fluorite PtAl2(110) under a thin melt-quenched TiN layer, surface cell of 148 Å², layer of 45 atoms/nm², ensemble average over 2 samples by PBEsol+SOC + Boltzmann transport (remark: the same calculation in r2SCAN missed its lab check on pure metals; a learned potential made the layer; so thin a layer can crystallize, which makes the result depend on the cell) => 1 - p (0 for a specular surface) 0.878, thickness-normalized surface resistivity contribution, Δρ·t per surface, thick film, current-direction average 13.55 μΩ cm nm, (ρ_film − ρ_0)·t/2 for a thick film with two identical surfaces, j ∥ [11̄0] 14.06 μΩ cm nm, (ρ_film − ρ_0)·t/2 for a thick film with two identical surfaces, j ∥ [001] 13.04 μΩ cm nm
fluorite PtAl2(110) with 16.2 O atoms per nm², deposited at random and annealed, mean of 2 samples, 148 Å² surface cell by PBEsol + Boltzmann transport (remark: the same calculation in r2SCAN missed its lab check on pure metals) => 1 - p (0 for a specular surface) 0.858, thickness-normalized surface resistivity contribution, Δρ·t per surface, thick film, current-direction average 12.44 μΩ cm nm, (ρ_film − ρ_0)·t/2 for a thick film with two identical surfaces, j ∥ [11̄0] 11.91 μΩ cm nm, (ρ_film − ρ_0)·t/2 for a thick film with two identical surfaces, j ∥ [001] 12.97 μΩ cm nm